{"compound": "Co3La8", "space_group": "#148", "method": "r2SCAN", "shear modulus [GPa]": 6.3, "Young's modulus [GPa]": 17.4, "Poisson ratio": 0.39, "density [g/cm³]": 6.35, "hydrostatic bulk modulus [GPa]": 24.7, "universal anisotropy index": 1.5}
{"compound": "Y5GeAs4", "space_group": "I4/m", "method": "r2SCAN", "field gradient Vzz (Ge) [×10²¹ V/m²]": 1.79, "field gradient's asymmetry (Ge)": 0.00, "quadrupole coupling size (Ge) [MHz]": 8.47, "highest NQR line (Ge) [MHz]": 1.41, "field gradient Vzz (As) [×10²¹ V/m²]": -0.56, "field gradient's asymmetry (As)": 0.88}
{"compound": "Pd2IrCoLa8", "space_group": "#10", "system": "Ir-193 Mossbauer data", "method": "r2SCAN", "isomer shift against Ir metal (Ir) [mm/s]": 3.36}
{"compound": "GaCoMo", "space_group": "#107", "method": "r2SCAN", "colour CIELAB (L*)": 81, "colour CIELAB (a*)": 0.00, "colour CIELAB (b*)": 2, "colour CIELAB (C*)": 2}
{"compound": "Fr2SeI4", "space_group": "#139", "method": "r²SCAN+rVV10 shifted to the HSE06 gap", "computed onset above band gap [eV]": 0.53, "onset of direct absorption at 10 per μm [eV]": 3.00, "direct absorption at 589 nm [per μm]": 0.00, "efficiency of an ideal solar cell 0.5 μm thick by direct absorption [%]": 5.8}
{"compound": "Cs3SbS4·H2O", "space_group": "P21/c", "method": "HSE06", "computed band gap [eV]": 3.45}
{"compound": "NaCo2InF8", "space_group": "Cmmm", "method": "r²SCAN+U shifted to the HSE06 gap", "refractive index at long wavelengths": 1.49, "electronic permittivity": 2.23, "refractive index at 589 nm": 1.50, "birefringence at long wavelengths": 0.033, "birefringence at 589 nm": 0.035, "Abbe number": 62}
{"compound": "famatinite Cu3SbS4", "method": "r2SCAN", "bulk modulus [GPa]": 77}
{"compound": "AgTl2ICl6", "space_group": "#12", "method": "r²SCAN+rVV10", "distance to the next valence band [eV]": 0.66}
{"compound": "Zr3CaK2O8", "space_group": "#160", "method": "HSE06", "computed band gap [eV]": 5.79}
{"compound": "NiI2F2", "space_group": "#65", "method": "r²SCAN+U+rVV10", "states at the Fermi level per eV per atom of its element (Ni 3d)": 0.50, "states at the Fermi level per eV per atom of its element (I 5p)": 0.82, "states at the Fermi level per eV per atom of its element (F 2p)": 0.34}
{"compound": "Hf3TiN4", "space_group": "Pm-3m", "method": "r2SCAN", "permittivity at 633 nm (ε1)": -15, "permittivity at 633 nm (ε2)": 3.0}
{"compound": "C10H14Br2Ru", "space_group": "#2", "method": "r²SCAN+rVV10", "mean electron mass [electron masses]": 5.90}
{"compound": "RbMnSe2O8", "space_group": "#2", "method": "r2SCAN", "electron mass (at 5° from [1−10]) [m_e]": 11, "electron mass (at 17° from [110]) [m_e]": 47}
{"compound": "Rh3RuLa8", "space_group": "#21", "method": "r2SCAN", "shear modulus [GPa]": 13.8, "Young's modulus [GPa]": 36.0, "Poisson ratio": 0.31, "density [g/cm³]": 6.36, "hydrostatic bulk modulus [GPa]": 30.6, "universal anisotropy index": 0.13}
{"compound": "PbCrO4 (lead chromate)", "space_group": "#62", "method": "r2SCAN", "field gradient Vzz (Pb) [×10²¹ V/m²]": 17.8, "field gradient's asymmetry (Pb)": 0.50, "field gradient Vzz (Cr) [×10²¹ V/m²]": -1.38, "field gradient's asymmetry (Cr)": 0.60, "quadrupole coupling size (Cr) [MHz]": 5.00, "highest NQR line (Cr) [MHz]": 2.64}